Calculated properties

1. the gas-phase ion-pair formation e⁻ + IrH(CO)4 → Ir(CO)4⁺ + H⁻ + e⁻: B2GP-PLYP-D3(BJ)//ωB97X-D3(BJ) (remark: not checked against measurements) thermodynamic threshold energy at 0 K 9.44 eV
2. reaction Ti(CH3)(NH3)Cp2* → Ti(CH3)(NH2)Cp2* + H* on N/Ti-terminated TiN(100): optB88-vdW//rev-vdW-DF2 (remark: the same calculation in rev-vdW-DF2 missed its lab check) E_a from the adsorbed reactant 0.59 eV
3. HfO₂, O recoil, monoclinic baddeleyite lattice (a < b < c, β = 99°), single 20.6 eV recoil of an atom with 4-fold Hf coordination, simulation box of 192 atoms at 0 K, initial velocity roughly 3° from [001] and 50° from the vector to a bonded neighbor, along a line passing 0.2 Å from the O atom 2.6 Å in front: PBEsol on r2SCAN geometries (remark: not checked against measurements) E_stored (relaxed defect configuration) 5.17 eV
4. Mo (Im-3m), in shear on (112) along [-1-11], other stresses relaxed: r²SCAN stored elastic energy under 19.2% shear deformation 209.2 meV/atom, stored elastic energy under 21% shear deformation 237.8 meV/atom
5. reaction Ti(cyclo[CCHCHCHCH])(CH3)2(Cp)* → Ti(CH3)2(Cp)* + cyclo[CCHCHCHCH]* on Al-terminated Al3Ti(110): r2SCAN+rVV10//rev-vdW-DF2 (remark: the same calculation in rev-vdW-DF2 missed its lab check; the barrier may be too low, as DFT didn't follow the whole path) E_a from the adsorbed reactant 1.03 eV
6. Ru (0001), bare, reaction [C2H3O2]* + HfCp(OMe)3 → OMe* + [C2H3O2]Hf(C5H5)(OMe)2* (HfCp(OMe)3 = (cyclopentadienyl)trimethoxohafnium) at a full inhibitor layer of acetic acid (bound by AcOH → C2H3O2* + ½ H2; 7.6 per nm²), less one molecule per cell,, 1.57 nm² supercell: rev-vdW-DF2//r2SCAN+rVV10 (remark: not checked against measurements) ΔE, separated reactants → adsorbed products 0.20 eV
7. O-site F dopant in low-density a-InGaZnO₄ (5.24 g/cc), E_F at CBM, vs. ½F₂ and ½O₂, original O-site coordination: 1 Ga (1.82 Å) + 2 In (2.15, 2.19 Å): HSE06 (relaxed in HSE06) (remark: a learned potential made the glass; not checked against measurements; one site in one model) formation energy of the defect in the +1 charge state -0.82 eV
8. amorphous In-Ga-Zn oxide (In:Ga:Zn = 3:2:1), Ga atom (bonded to 6 O; 3.62 Å from the defect) at interstitial H (charge -1; as H on metal; nearest metals In at 1.9 Å, In at 2.0 Å, Ga at 2.8 Å, Ga at 3.0 Å and In at 3.5 Å): HSE06 on r2SCAN geometries (remark: such values missed their lab check; a learned potential made the glass; the structure isn't a minimum in HSE06; usually not the lowest form at this charge) ⁷¹Ga C_Q 8.4 MHz
9. TiSi₂ (Cmcm, orthorhombic), Ti vacancy: r2SCAN + transition-state theory with r2SCAN vibrations (remark: this method missed its lab check on diffusion in compounds; a lower path may exist) base-10 logarithm of the a-axis defect diffusivity in cm²/s at 300 °C -36.1
10. transfer of one H atom from adsorbed cyclo[CH(SiH₂)CHCHCHCH] to the surface, giving cyclo[CH(SiH)CHCHCHCH]*, on the silicon-terminated (10-12) facet of TaSi₂: harmonic transition-state theory on r2SCAN+rVV10//rev-vdW-DF2 (remark: the same calculation in rev-vdW-DF2 missed its lab check on barriers) log10 of the rate constant of the forward reaction in s⁻¹ at 200 °C 5.6, log10 of the rate constant of the forward reaction in s⁻¹ at 300 °C 6.9, log10 of the rate constant of the forward reaction in s⁻¹ at 400 °C 7.9, log10 of the reverse rate coefficient in s⁻¹ per surface site at 300 °C, for unit coverages of the reacting species 7.2
11. reaction of adsorbed Ta(CH₃)₂(NH₂)Cl₂ with adsorbed H to form adsorbed Ta(CH₃)(NH₂)Cl₂ and CH₄ on the N-terminated (10-11) surface of ε-TaN: rev-vdW-DF2 (remark: this method missed its lab check) reaction barrier referenced to the separately adsorbed reactants 1.39 eV
12. gaseous Mg(NH2)(OiPr), name: amido(isopropoxo)magnesium: B2GP-PLYP-D3(BJ)//ωB97X-D3(BJ) (remark: not checked against measurements) VIE 8.83 eV, adiabatic ionization energy 8.57 eV, EA_ad 0.31 eV, vertical electron detachment energy of the anion 0.94 eV
13. the gas-phase insertion SiCl(CH3)3 + SiH2 → CH3SiH2SiCl(CH3)CH3: ωB97M-V//ωB97X-D3(BJ) (remark: this method missed its lab check on activation energies) ΔH‡ (298 K, singlet path, vs. separated reactants) 34.8 kJ/mol
14. amorphous In-Ga-Zn oxide (In:Ga:Zn = 3:1:2), Ga atom (bonded to 4 O; 3.42 Å from the defect) at an O vacancy holding two H (charge +2; as one H on metal and a hydroxyl; the missing O was bonded to 4 In; nearest metals In at 2.0 Å, In at 2.2 Å, In at 2.3 Å, In at 2.5 Å and Ga at 3.5 Å): HSE06 on r2SCAN geometries (remark: such values missed their lab check; a learned potential made the glass; includes a lasting rearrangement of the glass) ⁷¹Ga C_Q 26.9 MHz
15. gas-phase ion-pair formation e⁻ + Ta(NtBu)(NEtMe)3 → Ta(NEtMe)3⁺ + NtBu⁻ + e⁻: B2GP-PLYP-D3(BJ)//ωB97X-D3(BJ) (remark: not checked against measurements) thermodynamic threshold energy at 0 K 10.96 eV
16. aqueous conversion of [Ni(H2PO4)2(H2O)4] (octahedral, triplet, ligand bound by 2 phosphoryl O, protonated at phosphoryl O ×4) to [Ni(H2PO4)2(H2O)3] (octahedral, triplet, ligand bound by 3 phosphoryl O, protonated at phosphoryl O ×4), balanced by liquid water; ligand, in any protonation state: phosphate: ωB97M-V/SMD//B3LYP-D4 with no outer waters (remark: not checked against measurements) standard ΔG at 25 °C 18.0 kJ/mol